DFT results

According to r2SCAN, Cu₆InSn (Fm3̄m) (using the Ag₆InSn cell parameters) has a mean distance to the closest neighbouring atom of 2.974 Å and a mean bond length between the Cu site and its 12 nearest neighbours of 2.974 Å. According to r2SCAN+SOC, Ni₂AuCd (P4/mmm) (ε_[100] = +1%, uniaxial) has an average volume per atom of 14.2 Å³/atom. At the r2SCAN level, Sc₂InN₃ (P3̄m1) ((0001) plane strained biaxially by -1.2%) shows an elastic strain energy of 5.493 meV atom⁻¹ and an average in-plane normal stress (+ tensile, − compressive) of -5.947 GPa. According to PBEsol, Zr₄Sc₂C₃ (C2/m) has a formation energy per atom of -0.63 eV per atom.